Simulation summary

Formula & Theory & Remark & Standard deviation over samples of the activation energy of the defect's diffusivity (charge +1, 100 to 400 °C) [eV] \\
\hline
interstitial H in amorphous InGaZnO4 of low density (4.75 g/cm³) & HISS + transition-state theory with r2SCAN prefactors & a learned potential made the glass; the activation energy is too high, to judge by measurements & 0.29 \\